Calculated properties

| crystal | space group | functional | bulk modulus [GPa] |
|---|---|---|---|
| BiLi5Sb2Yb2 | I4mm | r²SCAN+rVV10 | 38 |
| ReTa | Fd-3m | GGA-PBE | 280 |
| cesium auride | Pm-3m | r²SCAN+rVV10 | 17 |
| La2MgNi2 | P4/mbm | r²SCAN | 57 |
| Cs3VF6 | I4/m | r²SCAN+rVV10 | 38 |
| O6ThTl2U | Fm-3m | r²SCAN+U | 133 |
| Fe2NiSi6 | Cmmm | r²SCAN | 172 |
| Cs2F6NaV | R-3m | r²SCAN+U | 39 |
| Ba2O6ReSc | Fm-3m | r²SCAN | 166 |
| BeGdGe | P-6m2 | r²SCAN | 91 |
| Ga5Ni8Zr3 | Pm-3m | GGA-PBE | 151 |